[r²SCAN+rVV10] weberite-type Y3TaO7 (C2221, orthorhombic): formation enthalpy = -3.77 eV atom⁻¹
[r²SCAN+DMFT at 600 K with a fixed double counting] Fe5Ni6Ge (Immm, orthorhombic), double counting: fixed, kelvin: 600: relative DMFT spectral weight of the magnetic ions at the poorer gap edge (taken as 0 for no gap or a gap set by a wide band) = 0.00 %
[r²SCAN0] YScO3 (Pnma, orthorhombic): average volume per atom = 12.1 Å³ per atom
[RPBE] Ti3WC4 (R-3m, rhombohedral), (01-18) slab (remark: on (01−18), O next to Ti, H to C and Ti): dissociative adsorption barrier of gas-phase H2O (RPBE) = 0.18 eV, ΔE‡(H2O* dissociation, RPBE) = 0.48 eV, RPBE transition-state energy for H2O dissociation = 0.175 eV
[an independent-particle absorption spectrum (r²SCAN+rVV10, shifted to HSE06's gap)] pyrite-type CdSe2, gap: HSE06, wavelength: 589, thickness: 500: computed absorption onset relative to the band gap = 0.25 eV, RI at 589 nm = 3.71, birefringence (λ = 589 nm) = 0.000
[r2SCAN] V2Cr2C3 (C2/m, monoclinic), (1 0 1) slab: E_vac − EF = 4.25 eV
[r2SCAN] ordered Hf0.25Zr0.75 (P63/mmc, hexagonal), (21-31) slab: surface formation energy = 1.93 J/m^2
[HSE06] Rb2Ga2B2P4O16(OH)2 (P1): computed minimum direct energy gap = 7.00 eV
[r²SCAN+rVV10] ordered CdTe0.2S0.8 (R3m, rhombohedral), (11-23) slab: surface formation energy = 0.57 J/m^2
[r2SCAN] Hf7Cu10 (Cmce), (311) surface: surface formation energy = 2.16 J/m^2
[PBEsol] ZrNi2Si3 (I4/mmm, tetragonal): average volume per atom = 13.8 Å³ per atom
[r²SCAN0] zircon (ZrSiO4), neutral missing oxygen atom: ΔM_tot per vacancy = 0.00 μB